DFT results

[DFT-HSE06] monoclinic HfO₂ (P2₁/c), oxygen vacancy paired with a fluorine-for-oxygen substitution (V_O–F_O): pairing energy (Fermi level at the host's own trapped hole's level, positive = bound) = -0.38 eV, pairing energy (Fermi level in the middle of the gap, positive = bound) = -0.38 eV, pairing energy (Fermi level at the conduction band minimum, positive = bound) = 0.50 eV, pairing energy (neutral defects, positive = bound) = 0.54 eV